[LAK on r2SCAN geometries] amorphous InGaZnO4 of low density (5.53 g/cm³), O atom (bonded to 1 In, 1 Ga and 2 Zn; to 1 In, 1 Ga and 1 Zn without the defect; 3.50 Å from the defect) at interstitial H (charge +1; as a hydroxyl; nearest metals Zn at 2.5 Å, In at 2.6 Å, Zn at 2.6 Å, Ga at 2.7 Å and Zn at 2.9 Å) (remark: such values missed their lab check; a learned potential made the glass; the structure isn't a minimum in HSE06; includes a lasting rearrangement of the glass): ¹⁷O quadrupole coupling constant (C_Q) = -2.82 MHz
[HSE06 on r2SCAN geometries] amorphous In-Zn oxide (In:Zn = 1:5), O atom (bonded to 4 Zn; 3.84 Å from the defect) at interstitial H (charge -1; as H on metal; nearest metals Zn at 1.6 Å, Zn at 1.9 Å, Zn at 2.4 Å, Zn at 2.4 Å and Zn at 2.9 Å) (remark: such values missed their lab check; a learned potential made the glass; usually not the lowest form at this charge; the sign means little, as η is near 1): ¹⁷O quadrupole coupling constant (C_Q) = -2.24 MHz
[LAK on r2SCAN geometries] amorphous indium gallium zinc oxide with an atomic ratio of In:Ga:Zn = 2:1:2, O atom (bonded to 2 In and 1 Zn; 3.43 Å from the defect) at interstitial H (charge -1; as a hydroxyl; nearest metals In at 2.6 Å, In at 2.6 Å, Zn at 2.7 Å, Zn at 2.8 Å and Zn at 3.0 Å) (remark: such values missed their lab check; a learned potential made the glass; it may ionize in a larger cell; metals trap two of the electrons, and in HSE06 such forms are almost never as stable as charge +1; includes a lasting rearrangement of the glass): ¹⁷O quadrupole coupling constant (C_Q) = 5.00 MHz
[LAK on r2SCAN geometries] a-InGaO (In:Ga = 2:1), O atom (bonded to 2 In and 1 Ga at 1.85 to 2.12 Å), pristine structure from quench run 1 (remark: such values missed their lab check; a learned potential made the glass): ¹⁷O quadrupole coupling constant (C_Q) = 4.67 MHz
[HSE06 on r2SCAN geometries] amorphous indium gallium zinc oxide with an atomic ratio of In:Ga:Zn = 1:3:6, O atom (neighbours Ga at 1.79 Å (which has 4 O), Zn at 1.89 Å (4 O), Zn at 1.92 Å (3 O); 2.54 Å from the defect) at interstitial H (charge -1; as H on metal; nearest metals Zn at 1.7 Å, Zn at 1.7 Å, Ga at 2.6 Å, Zn at 2.7 Å and Ga at 3.0 Å) (remark: such values missed their lab check; a learned potential made the glass; usually not the lowest form at this charge): ¹⁷O quadrupole coupling constant (C_Q) = 3.97 MHz, electric-field-gradient (EFG) asymmetry η = 0.69
[r2SCAN] amorphous indium gallium zinc oxide with an atomic ratio of In:Ga:Zn = 1:3:2, O atom (bonded to 2 Ga and 1 Zn; 2.69 Å from the defect) at an O vacancy holding one H (charge -1; as H on metal; the missing O was bonded to 1 In and 3 Ga; nearest metals Ga at 1.8 Å, Ga at 2.2 Å, In at 2.2 Å, Ga at 2.4 Å and Ga at 3.0 Å) (remark: such values missed their lab check; a learned potential made the glass; metals trap two of the electrons, and in HSE06 such forms are almost never as stable as charge +1; includes a lasting rearrangement of the glass): ¹⁷O quadrupole coupling constant (C_Q) = 4.53 MHz, electric-field-gradient (EFG) asymmetry η = 0.64
[HSE06 on r2SCAN geometries] amorphous indium gallium zinc oxide with an atomic ratio of In:Ga:Zn = 3:1:2, O atom (bonded to 2 In, 1 Ga and 1 Zn; to 2 In and 1 Ga without the defect; 3.23 Å from the defect) at interstitial H (charge -1; as a hydroxyl; nearest metals Ga at 2.4 Å, In at 2.6 Å, Zn at 2.7 Å, In at 2.7 Å and In at 2.9 Å) (remark: such values missed their lab check; a learned potential made the glass; metals trap two of the electrons, and in HSE06 such forms are almost never as stable as charge +1; includes a lasting rearrangement of the glass): ¹⁷O quadrupole coupling constant (C_Q) = 3.83 MHz
[LAK on r2SCAN geometries] amorphous indium gallium zinc oxide with an atomic ratio of In:Ga:Zn = 1:1:4, O atom (bonded to 1 In and 3 Zn; 3.91 Å from the defect) at an O vacancy (charge +2; the missing O was bonded to 1 In and 3 Zn; nearest metals Zn at 1.9 Å, Zn at 2.1 Å, In at 2.2 Å, Zn at 2.5 Å and Zn at 3.6 Å) (remark: such values missed their lab check; a learned potential made the glass): ¹⁷O quadrupole coupling constant (C_Q) = -3.72 MHz